First-principles data

We ran r2SCAN+rVV10 on ethanethiol adsorbed on amorphous SiO2 with 4.1 OH per 100 Å² of surface (1.45 nm² of surface per supercell) (remark: one patch of a glass that a learned potential made; the slab has a lower form) and found that its shortest distance from the molecule's S to the surface's H is 2.38 Å and its net Bader charge of the adsorbed molecule is 0.07 e.